DFT results

* amorphous Hf2Si2O5N2, reaction Hf-N + H2 → Hf-H + H-N of one molecule with one Hf-N bond, at one 2.22 Å bond picked as typical, with the attacked Hf bonded to 3 O and 4 N, and the leaving N to 4 Hf at angles of 94°, 112° and 113° to the bond, in the product: r2SCAN+rVV10 (remark: a learned potential made the glass; other bonds change too; the attacked bond doesn't fully break) attacked-Hf Bader charge 2.54 e, Bader charge of the leaving nitrogen -1.64 e, net Bader charge on the reacting molecule's attacking H -0.54 e, Bader charge on the transferred H atom 0.47 e